DFT results

Na3CrSiCO7 (P21/m) was studied in DFT (r2SCAN), where its computed bandgap energy equals 2.75 eV.
DyPd2In (Fm-3m) was studied in GAM, where its net magnetic moment μ equals 1.15 μB/atom.
Within DFT (r2SCAN), BaCu3S3 (R-3) is found to have a D(E) averaged from about 0.4 eV below to about 0.4 eV above EF of 0.643 states/eV per atom.
The (11-20) surface of Ta2WMoC4 (P3m1) (7.4 Å film) was studied in r2SCAN+SOC (remark: doubtful: it includes the strain energy of another functional's geometry), where its E_surf equals 3.18 J/m^2.
BaPdO3 (010) (C2/m) (film thickness 8.4 Å) was studied in hybrid DFT (HSE06), where its valence band maximum below the vacuum level equals 6.09 eV.
TiMoAl6 (P4/mmm) was studied in DFT (r2SCAN), where its a equals 3.794 Å and its c lattice constant equals 8.413 Å.
The (110) surface of Cs2OsCl6 (Fm-3m) (10.8 Å film) was studied in hybrid DFT (HSE06), where its computed bandgap energy equals 1.21 eV.
In the lab, undoped Bi2Se3 (R-3m) shows a band gap of 0.3 eV (298 K). Bi-site Zn in rhombohedral bismuth selenide (1 out of 14) was studied in hybrid DFT (HSE06), where its computed largest gap near EF equals 0.992 eV and its computed HOMO-LUMO gap equals 0.000 eV.
ZrO2I2 (P-1) was studied in r2SCAN+D3(BJ), where its E_form equals -1.64 eV per atom.
Ag substituting for Zn (site 1 of 3) in ZnSe (R3m) (1 in 12) was studied in AM05 (remark: doubtful: it includes the strain energy of another functional's geometry), where its substitution energy equals 1.85 eV.
dittmarite-type KH2NiPO5 (100) (film thickness 11.0 Å) was studied in DFT (r2SCAN), where its valence band maximum below the vacuum level equals 5.54 eV.
Ga-site Al (next to 2 As and 2 Se) in AgGa3As2Se2 (P-4m2) (1 out of 12) was studied in BLYP, where its computed HOMO-LUMO gap equals 0.111 eV.